DFT results

| crystal | case | functional | remark | result |
|---|---|---|---|---|
| adsorption system of CF4 on hydroxylated Al2O3(0001) (α phase), 15.3 bridging OH nm^-2 | coverage 0.73 per nm², intact | r²SCAN+rVV10 | not checked against measurements | E_slab+ads − E_slab − E_ads,free -0.28 eV |
| TMA adsorbed on Si(100)-(2×1) with one Cl on each dimer atom | coverage 0.85 per nm², intact | ωB97M-V//r²SCAN+rVV10 | not checked against measurements; counts from the monomer, though the vapour can be largely dimers; at best metastable, as a reacted form is lower in r2SCAN+rVV10 | E_slab+ads − E_slab − E_ads,free -0.42 eV |
| trisilylamine adsorbed on bare α-quartz SiO2(0001), closed by siloxane bridges | coverage 0.70 per nm², intact | ωB97M-V//r²SCAN+rVV10 | not checked against measurements | E_slab+ads − E_slab − E_ads,free -0.51 eV |
| Ru(cymene)(chd) adsorbed on Ru(0001) precovered with 3.8 NH per nm² | 1.59 nm² cell, chd: 1,3-cyclohexadiene, cymene: p-cymene | r²SCAN+rVV10//rev-vdW-DF2 | the same calculation in rev-vdW-DF2 missed its lab check on clean surfaces | chemisorption or physisorption energy (negative if bound) -1.33 eV |
| CH4 on β-Si3N4(0001) with 6.0 F and 6.0 NH per nm² | coverage 0.67 per nm², intact | ωB97M-V//r²SCAN+rVV10 | not checked against measurements | E_slab+ads − E_slab − E_ads,free -0.19 eV |
| adsorbed SiF2 on the hydroxylated (-111) surface of monoclinic HfO2, with 2.3 terminal and 2.3 bridging OH groups per nm² | coverage 0.76 per nm², intact | RPBE-D3//r²SCAN+rVV10 | not checked against measurements | E_slab+ads − E_slab − E_ads,free -1.54 eV |
| AlCl3 on bare TiO2 anatase (101) | coverage 0.86 per nm², intact | ωB97M-V//r²SCAN+rVV10 | not checked against measurements; counts from the monomer, though the vapour can be largely dimers | E_slab+ads − E_slab − E_ads,free -2.73 eV |
| MoF6 on unpassivated, bare Rh(111) | coverage 1.01 per nm², intact | rev-vdW-DF2 | the same calculation in r2SCAN+rVV10 missed its lab check | E_slab+ads − E_slab − E_ads,free -0.69 eV |
| HF on an unpassivated Ge(100) wafer surface, p(2×2) with buckled dimers | coverage 0.78 per nm², intact | RPBE-D3//r²SCAN+rVV10 | the same calculation in r2SCAN+rVV10 missed its lab check | E_slab+ads − E_slab − E_ads,free -0.21 eV |